Ba6Rh5O16 (Cmce, orthorhombic) | r²SCAN | average net Bader charge per Ba atom: 1.62 e | average net Bader charge per Rh atom: 1.51 e | average net Bader charge per O atom: -1.08 e